DFT results

r²SCAN gives intermetallic Mg2Ag7 [#63] a width of the hyperbolic region of 0.00 eV and an absorptive part ε_2 of the interband dielectric function averaged from 800 to 2500 nm of 27.